| Formula | Symmetry | System | Method | Conduction band minimum below the vacuum level [eV] |
|---|---|---|---|---|
| (101̄1) IrSrTeO₆ surface | P312, No. 149 | O-terminated, with O and Te beneath, from the bulk band edges | r2SCAN | 5.01 |